Calculated properties

dimerized (100) surface of Si0.5Ge0.5 with (2×1) periodicity and one chlorine atom adsorbed on each dimer atom, I atom (bonded to Ge of the surface) of reacted SiH2I2 (split into ClH2ISi (with Cl from the slab, with no bond to the surface) and I (on Ge)), coverage 0.82 × 10¹⁴ cm⁻² by r2SCAN+rVV10 (remark: one random arrangement of the alloy; other products may be lower) → adsorbate–surface I–Ge bond length 2.52 angstrom, height above the topmost non-hydrogen atom of the adsorbate-free surface 0.3 angstrom